Calculated properties

Crystal, Space group, Functional, Result
HfAuIn, I4/mmm, PET-OMat-S (machine-learned potential), elastic constant C44 11.76 GPa; Poisson's ratio (Hill average) 0.369; longitudinal speed of sound in a polycrystal 2.967 km/s; transverse speed of sound in a polycrystal 1.352 km/s; elastic Debye temperature 161.1 K
Cs2TlMnCl6, "Fm-3m, #225", PBEsol, elastic constant C44 6.74 GPa; largest spin moment on one atom 3.735 μB; Poisson's ratio (Hill average) 0.331; longitudinal speed of sound in a polycrystal 2.963 km/s; transverse speed of sound in a polycrystal 1.489 km/s; elastic Debye temperature 161.0 K